DFT results

With DD-PBE0, we obtain for F on O's site in amorphous In-Zn oxide (In:Zn = 1:2) (at an O site originally bonded to Zn at 1.95 Å, In at 2.15 Å, In at 2.23 Å, Zn at 2.46 Å, In at 2.48 Å, Fermi level at the conduction band minimum, against ½F2 and ½O2) (remark: a learned potential made the glass; not checked against measurements; one site in one model) an E_f (q = +1) of -1.57 eV.
Calculations on a Ga vacancy near the interface of HfO2 on GaN(0001) (6.1 Å into the GaN from interface 1, the Ga face, (0001), of GaN against HfO2, at a site bonded to 4 N, Fermi level at the VBM of GaN, against α-Ga) with DFT-HSE06 (remark: one site in one model; a broken-symmetry spin state; a hybrid's energy for a metal is a doubtful reference; not checked against measurements) yield an E_f (q = +1) of 7.15 eV.
With r2SCAN+rVV10//rev-vdW-DF2, we obtain for AlH₂ on the θ-CuAl₂(101) surface terminated by Al and Cu (remark: the same calculation in rev-vdW-DF2 missed its lab check) a ΔEf vs. Al(s) and H₂(g) of -0.09 eV.
Calculations on SiH2Cl adsorbed on Ru/Si-terminated CsCl-type RuSi(110) precovered with 3.1 PF3 per nm² (0.97 nm² of surface per periodic cell) with r2SCAN+rVV10//rev-vdW-DF2 (remark: the same calculation in rev-vdW-DF2 missed its lab check on clean surfaces) yield a formation energy relative to SiH₄(g), HCl(g) and H₂(g) of -2.16 eV and a change in adsorption energy relative to the clean surface (positive = weaker binding) of 0.22 eV.
With rev-vdW-DF2, we obtain for atomic H adsorbed on Si-terminated MnP-type RhSi(011) (axes b < a < c) precovered with 8.8 I per nm² (1.58 nm² cell) (remark: this method missed its lab check on clean surfaces) a ΔEf (vs. H₂(g)) of -0.25 eV and a change in adsorption energy relative to the clean surface (positive = weaker binding) of 0.04 eV.
With DFT-r2SCAN, we obtain for an O vacancy near the interface of orthorhombic Hf₀.₅Zr₀.₅O₂(100) on amorphous Al₂O₃ (2.8 Å into the orthorhombic Hf0.5Zr0.5O2 from interface 2, at a site bonded to 2 Hf + 2 Zr, Fermi level at the VBM of orthorhombic Hf0.5Zr0.5O2, against O2 molecules) (remark: one site in one model; not checked against measurements) an E_f (q = +2) of 0.09 eV, an E_f (q = +1) of 3.11 eV, an E_f (q = 0) of 6.28 eV, an E_f (q = -1) of 10.59 eV and an E_f (q = -2) of 15.21 eV.
With HSE06 (relaxed in HSE06), we obtain for an O vacancy holding one H in amorphous In-Sb oxide (In:Sb = 5:1) (mean over sites, Fermi level at the conduction band minimum, against ½O2 and ½H2) (remark: a learned potential made the glass; not checked against measurements) an E_f (q = +1) of 2.69 eV.
Calculations on V_O near the m-ZrO₂(001)/a-SiO₂ interface (1.9 Å into the amorphous SiO2 from interface 2, at a site bonded to 2 Si, Fermi level at the VBM of monoclinic ZrO2, against O2 molecules) with DFT-HSE06 (remark: one site in one model; not converged with the cell's size; not checked against measurements) yield an E_f (q = +2) of -0.31 eV.
Calculations on O_i point defect near the interface of a-Al₂O₃ on a-In₃GaZn₂O₈ (3.4 Å into the amorphous In3GaZn2O8 from interface 2, bonded to 1 In + 1 O + 1 Zn at charge 0, bonded to 1 In + 2 Zn at charge -2, Fermi level at the VBM of amorphous In3GaZn2O8, against O2 molecules) with DFT-r2SCAN (remark: one site in one model; the defect moves or rebonds away from this site; not converged with the cell's size; its depth differs with its charge; not checked against measurements) yield an E_f (q = -2) of 1.54 eV.
Calculations on SiH2I adsorbed on Si-terminated NiSi2(111) precovered with 15.6 Ni per nm² (1.15 nm² cell) with r2SCAN+rVV10//rev-vdW-DF2 (remark: the same calculation in rev-vdW-DF2 missed its lab check on clean surfaces) yield a formation energy relative to SiH₄(g), HI(g) and H₂(g) of -3.41 eV and a change in adsorption energy relative to the clean surface (positive = weaker binding) of -1.72 eV.
Calculations on the As_Ga defect near the Al₂O₃/In₀.₅Ga₀.₅As(001) interface with cation termination (9.3 Å into the In0.5Ga0.5As from interface 2, the lower cation-terminated (001) face of In0.5Ga0.5As against Al2O3, at a site bonded to 4 As, Fermi level at the VBM of In0.5Ga0.5As, against grey As and α-Ga) with DFT-HSE06 (remark: one site in one model; a hybrid's energy for a metal is a doubtful reference; not checked against measurements) yield an E_f (q = +2) of 1.69 eV, an E_f (q = +1) of 1.83 eV and an E_f (q = 0) of 2.28 eV.
Calculations on adsorbed BH₂ on Mo(321) with preadsorbed I at 6.3 atoms/nm² (1.11 nm² of surface per periodic cell) with rev-vdW-DF2 (remark: this method missed its lab check on clean surfaces) yield an energy of formation from BH₃(g) and H₂(g) of -2.18 eV and a change in adsorption energy relative to the clean surface (positive = weaker binding) of 0.57 eV.
With optB88-vdW//rev-vdW-DF2, we obtain for CH₃CH₂CH adsorbed on the Ir (100) facet (remark: the same calculation in rev-vdW-DF2 missed its lab check) an energy of formation from CH₄(g) and H₂(g) of 1.30 eV.
With DFT-HSE06, we obtain for P_In near the Al₂O₃/In-terminated InP(001) interface (0.9 Å into the InP from interface 1, the upper cation-terminated (001) face of InP against Al2O3, at a site bonded to 2 O + 2 P, Fermi level at the VBM of InP, against black P and tetragonal In) (remark: one site in one model; a charge may be bound only by the small cell; a hybrid's energy for a metal is a doubtful reference; not checked against measurements) an E_f (q = +1) of -0.23 eV.
Calculations on N-on-O substitutional defect near the amorphous Al₂O₃/amorphous InGa₃Zn₂O₈ heterointerface (5.2 Å into the amorphous Al2O3 from interface 1, at a site bonded to 4 Al, Fermi level at the VBM of amorphous InGa3Zn2O8, against N2 molecules and O2 molecules) with DFT-HSE06 (remark: one site in one model; includes a wider rearrangement of the stack; not converged with the cell's size; not checked against measurements) yield an E_f (q = +5) of -3.29 eV and an E_f (q = +4) of -1.15 eV.
Calculations on a silicon vacancy close to the Si(001)/Al₂O₃ interface (8.6 Å into the Si from interface 2, the lower (001) face of Si against Al2O3, at a site bonded to 4 Si, Fermi level at the VBM of Si, against Si) with DFT-HSE06 (remark: one site in one model; not converged with the cell's size; not checked against measurements) yield an E_f (q = -3) of 7.18 eV.
Calculations on B on C's site near the interface of SiO2 on the polar faces of 4H-SiC (1.3 Å into the 4H-SiC from interface 1, the Si face, (0001), of 4H-SiC against SiO2, at a site bonded to 4 Si, Fermi level at the VBM of 4H-SiC, against α-rhombohedral B and graphite) with HISS (remark: one site in one model; not checked against measurements) yield an E_f (q = 0) of 2.65 eV and an E_f (q = -1) of 3.56 eV.
With DFT-HSE06, we obtain for interstitial carbon near the 4H-SiC(0001)/Al₂O₃ interface (4.0 Å into the amorphous Al2O3 from interface 2, the C face, (000-1), of 4H-SiC against Al2O3, bonded to 1 Al + 2 O at charge +2, bonded to 5 Al at charge -4, Fermi level at the VBM of 4H-SiC, against graphite) (remark: one site in one model; includes a wider rearrangement of the stack; not converged with the cell's size; its depth differs with its charge; not checked against measurements) an E_f (q = -1) of 6.19 eV.
Calculations on Rh(PF3) adsorbed on Rh(111) precovered with 6.0 P per nm² (1.01 nm² cell) with r2SCAN+rVV10//rev-vdW-DF2 (remark: the same calculation in rev-vdW-DF2 missed its lab check on clean surfaces; the slab's lower magnetic state isn't used) yield a ΔE_form (ref. Rh(s), HF(g), PH₃(g), H₂(g)) of -3.14 eV.
With HISS, we obtain for Sb on Si's site near the interface of Si4O5N2 on Si(001) (1.2 Å into the amorphous Si4O5N2 from interface 2, at a site bonded to 1 N + 3 O, Fermi level at the VBM of Si, against rhombohedral Sb and Si) (remark: one site in one model; not converged with the cell's size; not checked against measurements) an E_f (q = +1) of 4.16 eV and an E_f (q = 0) of 5.28 eV.
With r2SCAN+rVV10//rev-vdW-DF2, we obtain for CH₃CH(CH₃)NCHCH on a NiSi(010) surface terminated by both Ni and Si atoms (indexed with b < a < c) (remark: the same calculation in rev-vdW-DF2 missed its lab check) a formation energy relative to CH₄(g), NH₃(g) and H₂(g) of 3.46 eV.
Calculations on nitrogen vacancy near the interface of silicon (111) with Si₃N₄ (5.4 Å into a-Si₃N₄ from interface 1, 3 Si neighbors, EF = E_VBM(Si), N₂ molecule reference) with DFT-HSE06 (remark: one site in one model; the defect moves or rebonds away from this site; not checked against measurements) yield an E_f (q = -1) of 3.88 eV.
Calculations on SiHI2 adsorbed on Si-terminated IrSi(011) (axes b < a < c) precovered with 2.5 CH2CHCH2 per nm² (1.57 nm² cell) with RPBE//rev-vdW-DF2 (remark: the same calculation in rev-vdW-DF2 missed its lab check on clean surfaces; the layer rearranges into a higher form than its reference, and a lower one may exist) yield a formation energy relative to HI(g), SiH₄(g) and H₂(g) of -1.62 eV.
Calculations on O-vacancy defect near the interface of an amorphous La₂O₃ film on amorphous HfO₂ (4.5 Å into the amorphous La₂O₃ from interface 2, site bonded to 4 La, EF at the VBM of amorphous La₂O₃, vs. O₂ molecules) with DFT-HSE06 (remark: one site in one model; not checked against measurements) yield an E_f (q = +1) of 2.50 eV and an E_f (q = 0) of 6.54 eV.